Q: What does HSE06 ΔSCF on r²SCAN+rVV10 geometries give for an N atom (bonded to 2 C and Ta, and to Si of the surface; one of 2 alike) of intact adsorbed Ta(NMe2)5 on dehydrated a-SiO2 surface carrying free OH groups (1.4 per nm²) alongside strained, exposed Si atoms (coverage 0.69 × 10¹⁴ cm⁻²) (remark: its lab check passed, but had no case like this; one small patch, and a learned potential made the glass; the surface is metastable, as it has a lower form; at best metastable, as a reacted form is lower)?
A: The core-level N 1s binding energy (from the vacuum level of the adsorbate-free surface, calibrated to one measured line) is 404.56 eV.

Q: What does HSE give for a Mo_Al center in aluminum arsenide (AlAs)?
A: The distance from the Mo atom to its nearest neighbour, As (charge +1) is 2.46 Å, the displacement of the Mo atom from the lattice site (charge +1) is 0.08 Å, the distance from the Mo atom to its nearest neighbour, As (charge 0) is 2.49 Å, the displacement of the Mo atom from the lattice site (charge 0) is 0.05 Å, the distance from the Mo atom to its nearest neighbour, As (charge -1) is 2.52 Å and the displacement of the Mo atom from the lattice site (charge -1) is 0.00 Å.

Q: What does HSE06 on r²SCAN geometries give for an O atom (bonded to 2 Ga and 1 Zn; 3.20 Å from the defect) at interstitial H (charge +1; as a hydroxyl; nearest metals Ga at 2.3 Å, Ga at 2.4 Å, Ga at 2.6 Å, Zn at 2.6 Å and Zn at 3.0 Å) in amorphous Ga-Zn oxide (Ga:Zn = 2:1) (remark: such values missed their lab check; a learned potential made the glass)?
A: The quadrupole coupling C_Q of ¹⁷O is 5.33 MHz.

Q: What does rev-vdW-DF2//r²SCAN+rVV10 give for the reaction O-H* + ZnMe2 → O-ZnMe* + CH4 (first ligand exchange) on hydroxylated monoclinic HfO2 (-111) with terminal and bridging OH densities of 2.3 and 2.3 nm⁻² respectively (slab area 1.31 nm² per cell) (remark: r2SCAN+rVV10 missed its lab check on barriers; the reference surface relaxed to a lower form)?
A: The activation barrier (from the adsorbed state) is 0.85 eV, the transition-state energy (relative to the separated reactants) is -0.05 eV, the reverse barrier (from the adsorbed products) is 1.32 eV and the overall barrier (largest rise from any state to a later one, desorption included) is 0.85 eV.

Task: estimate the r²SCAN result for an In atom (bonded to 6 O; 2.68 Å from the defect) at interstitial H (charge +1; as a hydroxyl; nearest metals In at 2.5 Å, In at 2.6 Å, In at 2.7 Å, Ga at 2.7 Å and Zn at 3.0 Å) in amorphous In-Ga-Zn oxide (In:Ga:Zn = 5:1:6) (remark: not checked against measurements; a learned potential made the glass; without the cell's charged background, about 0.2 eV higher per unit of positive charge; with the core hole its sign may differ).
Answer: initial-state In 1s binding-energy shift (relative to its element's mean in the defect-free film) -0.23 eV and initial-state In 1s binding-energy shift (relative to the same atom without the defect) 0.02 eV

Q: What does r²SCAN+rVV10//rev-vdW-DF2 give for CHC(O)CHC(O)O* → CC(O)CHC(O)O* + H* on Rh(100) (remark: the same calculation in rev-vdW-DF2 missed its lab check)?
A: The activation barrier from the adsorbed reactant is 0.62 eV.

Q: What does rev-vdW-DF2 give for Ti(N(CH3)2)4* → Ti(N(CH3)2)3* + N(CH3)2* over Si-terminated C54 TiSi2(111) at 13.2 preadsorbed H per nm² (cell cross-section 1.82 nm^2) (remark: this method missed its lab check on clean surfaces' barriers; the surface itself rearranges; the layer rearranges into a lower form than its reference; the layer has a lower arrangement that the search missed; counts from the reactant's rearranged layer; the top may be too high, as its layer is in a higher form than the reactant's; the search may have missed a lower arrangement of the layer; may include a further rebuilding of the surface)?
A: The activation barrier from the adsorbed reactant is 1.31 eV.

Q: What does r²SCAN on HSE06 geometries give for the Y_Al–Hf_Al pair in aluminum nitride (AlN) (0 charge state, S = 1/2, symmetry close to C1)?
A: The net spin on all the Al atoms is 0.18 electrons, the net spin on all the Hf atoms is 0.31 electrons, the net spin on all the N atoms is 0.30 electrons and the net spin on all the Y atoms is 0.21 electrons.

Q: What does r²SCAN give for interstitial C at the Σ7 (321)[-111] symmetric tilt grain boundary in bcc W (coverage of 1 C per 0.38 nm² of grain boundary, loaded in tension perpendicular to the boundary at 0 K without Poisson contraction, 60-site bicrystal supercell with a smallest lateral dimension of 5.5 Å and boundaries separated by 13 Å, strain referenced to the pristine bicrystal's length) (remark: not fully relaxed)?
A: The radius of the largest void, to the nearest nucleus (at 21% strain) is 3.0 Å and the largest lateral slip between neighbouring atoms (at 21% strain) is 2.0 Å.

Task: estimate the r²SCAN+rVV10 result for the band of the O-H stretch of OH bonded to two Al (one mode per cell) at the reacting site before the step O-SiMe3* + Al2Me6 → O-Al2Me5* + SiMe4 (earlier: SiMe3(NMe2) binds at O-H and loses NMe2 as HNMe2) on hydroxylated α-Al2O3(0001), with 15.3 bridging OH per nm² (1.4 nm² cell).
Answer: mean length of the stretching bonds 0.957 Å and Cartesian force constant between the bond's two atoms (along the bond) 51.0 eV/Å²

Q: What does r²SCAN+rVV10 give for the band of the Si-Si stretch of SiH2 bonded to Si (one mode per cell) at the reacting site after the step Si2H6(g) → Si2H5* + H* (at the two atoms of one dimer (bare Si and bare Ge)) on silicon (001) (clean, 2x1 reconstruction) (supercell cross-section 2.4 nm²) (remark: not checked against measurements; the product may have lower forms)?
A: The infrared intensity (per cell, field normal to the surface) is 1.1 km/mol.

Task: estimate the HSE06 on r²SCAN geometries result for an O vacancy (charge +1; the missing O was bonded to 2 In, 1 Ga and 1 Zn; nearest metals Zn at 1.9 Å, Ga at 2.0 Å, In at 2.5 Å, In at 2.7 Å and Ga at 3.2 Å) in amorphous In-Ga-Zn-O (In:Ga:Zn = 4:1:1) (remark: not checked against measurements; a learned potential made the glass; the structure isn't a minimum in HSE06; this form is never the stable one in HSE06).
Answer: standard deviation of the whole ESR pattern from In, Ga and H hyperfine splittings 48.9 mT, standard deviation of the whole ESR pattern from In, Ga and H hyperfine splittings (without the nucleus that adds most) 6.7 mT and participation ratio of the spin (as a share of a cell of about 170 atoms) 0.042

Q: What does DD-PBE0 on HSE06 geometries give for a Cd_Si center in beta-silicon nitride (space group P63/m) (charge 0, spin 1, about Cs symmetry, nucleus: Si with 4 N at 1.72 to 1.73 Å, 1.73 Å from the atom with the most spin)?
A: The net spin on the atom (in its Voronoi cell) is 0.000 electrons.

Q: What does r²SCAN+rVV10 with HSE06 band edges give for an Ir_Al center in cubic Al4Sb3As (space group P-43m) (atomically ordered alloy, each species in equilibrium with its pure elemental phase) (remark: a lower state may be missing; not checked against measurements)?
A: The formation energy with Fermi level in mid gap is 2.34 eV and the most stable charge with Fermi level in mid gap is 0.00 e.

Task: estimate the HSE result for a threefold-coordinated Si atom with one dangling bond and three Si neighbours, near the interface between Al2O3 and Si(001) (0.9 Å into the Si from interface 1, the upper (001) face of Si against Al2O3, total charge 0, reaction: Si-H + NH3 → Si-NH2 + H2) (remark: one path at one site in one model; an end point may not be fully relaxed; more than one step, with one saddle converged; not checked against measurements).
Answer: energy of the transition state relative to the neutral passivated site alone and NH3 in the gas 1.87 eV

Q: What does HSE06 ΔSCF on r²SCAN+rVV10 geometries give for an N atom (bonded to H and 2 Si, and to Ga of the surface) of intact adsorbed SiMe3(NHSiMe3) on clean GaAs(110) surface (coverage 0.74 × 10¹⁴ cm⁻²) (remark: not checked against measurements)?
A: The core-level N 1s binding-energy shift (relative to N bonded to H and 2 Si in gaseous SiMe3(NHSiMe3)) is 0.58 eV.

Q: What does rev-vdW-DF2//r²SCAN+rVV10 give for the etch step *RuO2F + *F → RuO2F2(g) (the Ru is an adatom, and takes F from the terrace) on Ru(10-10) at a terrace loading of 1.1 F/nm² (0.92 nm^2 surface supercell) (remark: not checked against measurements; its electronic state is in doubt; r2SCAN+rVV10's magnetism here may be an artefact; the initial surface has a lower form)?
A: The reaction energy (to the separated products) is 6.58 eV, the reaction energy (to the adsorbed products, before desorption) is 1.10 eV and the reaction energy (to the adsorbed product in its lowest form found) is 0.17 eV.

Task: estimate the LAK on r²SCAN geometries result for a Ga atom (bonded to 4 O; to 5 O without the defect; 2.25 Å from the defect) at an O vacancy (charge 0; the missing O was bonded to 3 Ga; nearest metals Ga at 1.4 Å, Ga at 1.8 Å, Ga at 2.2 Å, Ga at 2.8 Å and Ga at 3.0 Å) in amorphous Ga2O3 (remark: such values missed their lab check; a learned potential made the glass).
Answer: quadrupole coupling C_Q of ⁷¹Ga 26.1 MHz

Task: estimate the binary-encounter-Bethe (BEB) theory on G0W0 levels//ωB97X-D3(BJ) result for gaseous NHEt (name: ethylaminyl radical) (remark: not checked against measurements).
Answer: total electron-impact ionization cross section at 12 eV 0.163 Å², total electron-impact ionization cross section at 15 eV 0.846 Å², total electron-impact ionization cross section at 20 eV 2.60 Å², total electron-impact ionization cross section at 30 eV 5.33 Å², total electron-impact ionization cross section at 50 eV 7.66 Å² and total electron-impact ionization cross section at 70 eV 8.20 Å²

Task: estimate the HSE06 ΔSCF on r²SCAN+rVV10 geometries result for an F atom (in FN; bonded to N) of reacted NF3 (split into FN (on Ge and Si), F (on Si) and F (on Ge)) on Si0.5Ge0.5(100)-(2×1):Cl with one Cl per dimer atom (coverage 0.82 × 10¹⁴ cm⁻²) (remark: one random arrangement of the alloy; other products may be lower; less sure, as electrons probably drifted into a level that the hole pulls down).
Answer: core-level F 1s binding energy (from the vacuum level of the adsorbate-free surface, calibrated to one measured line) 691.04 eV

Task: estimate the HSE06 on r²SCAN geometries result for molybdenum diffusion by exchange with a vacancy in hexagonal tantalum nitride (TaN) (space group P-62m) (replacing tantalum, with a tantalum-site vacancy as its partner) (remark: not checked against measurements; a hybrid on so coarse a k-mesh is unreliable in a metal; activation energies built on it missed their lab check).
Answer: migration barrier (within the (001) plane) 4.55 eV

Q: What does r²SCAN on HSE06 geometries give for N on O's site next to Ti on Mg's site in MgO (space group Fm-3m) (charge +2, spin 1/2, about C2v symmetry, nucleus: O with 6 Mg at 2.09 to 2.16 Å, 2.91 Å from the atom with the most spin, mean of 2 alike) (remark: in a test radical the isotropic part was over 25% off the all-electron value)?
A: The isotropic ¹⁷O hyperfine coupling a is -13.2 MHz and the axial ¹⁷O hyperfine coupling b (A∥ = a + 2b) is -10.9 MHz.

Q: What does HSE give for an In_Mg center in cubic MgZn3Se4 (magnesium zinc selenide) (space group P-43m) (chemically ordered alloy) (remark: a further charge may be stable; this method missed its lab check)?
A: The highest stable charge is 1 e and the lowest stable charge is 0.00 e.

Task: estimate the rev-vdW-DF2//r²SCAN+rVV10 result for WCl5 on F-terminated monoclinic ZrO2(-111), 18.0 F per nm² (non-dissociative adsorption, θ = 0.75 nm⁻²) (remark: not checked against measurements; the surface is metastable, as it has a lower form; a bond of the surface opens).
Answer: adsorption energy (negative if bound) -0.71 eV